Computed values

PBEsol gives a (100)-oriented CuGdO3 surface (space group Pnma, No. 62) (9.4 Å slab) an average nearest-neighbor distance of 1.924 Å, a film thickness measured between the outermost atomic centers of 7.952 Å and a smallest interatomic separation of 1.814 Å. PBEsol predicts that CuGe2Mn5 (space group Amm2, No. 38) has a magnetization M of 1.06 Bohr magnetons per atom. HSE06 gives Cl on the N site (Cl(N)) in BaNPd (space group P42/mmc, No. 131) (site fraction 1/8) an electronic density of states near the Fermi level (within about 0.4 eV) of 0.354 states/eV per atom. r2SCAN gives a (100)-oriented BaCaPt surface (space group P4/nmm, No. 129) (11.8 Å slab) an average nearest-neighbor distance of 3.002 Å, a film thickness measured between the outermost atomic centers of 10.71 Å and a smallest interatomic separation of 2.799 Å. WC gives a (100)-oriented BaBiLi surface (space group P4/nmm, No. 129) (12.4 Å slab) a calculated band gap Eg of 0.83 eV. PBEsol predicts that a (001)-oriented As2HfNi surface (space group Pnma, No. 62) (6.5 Å slab) has an E_surf of 1.43 J/m². HISS gives a (10-10)-oriented slab of C3Nb4V2 (t_film ≈ 9 Å, surface ∥ parent {11-20}_hex, Ta replacing the outermost Nb) (remark: doubtful) a work function of 3.30 eV. HSE06 predicts that Na on the Ag site (Na(Ag)) in AgBC4N4 (space group P-43m, No. 215) (site fraction 1/4) has a calculated largest eigenvalue gap in the neighborhood of the Fermi level of 6.119 eV and a calculated HOMO-LUMO energy gap ΔEHL of 6.119 eV. PBEsol predicts that a (100)-oriented slab of BCo2GeY (approximately 7 Å thick, indexed in the ordered unit cell, with Ni on the outermost Co sites) has an electronic density of states near the Fermi level (within about 0.2 eV) of 0.617 states/eV per atom. TASK gives Pt3Rh (space group P4/mmm, No. 123) an electronic density of states near the Fermi level (within about 0.2 eV) of 1.730 states/eV per atom and a ⟨vF⟩ of 3.484 10⁵ m/s. PBEsol predicts that P on the N site (P(N)) in Mn2NPd (space group C2/m, No. 12) (site fraction 1/8) has a unit-cell edge length a of 4.920 Å, a b lattice parameter of 2.849 Å, a unit-cell parameter c of 6.687 Å, an average distance from the impurity site to the 6 nearest atoms of 2.193 Å and a volume change per atom of 3.156 %. r2SCAN predicts that half-Heusler HfRuSb has a V/N of 20.7 Å³ per atom.